First-principles data

| formula | case | method | F-C-H angle [degrees] |
|---|---|---|---|
| gaseous CHF2Cl⁺ | doublet, cation of: chlorodifluoromethane | ωB97X-D3(BJ) | 120 |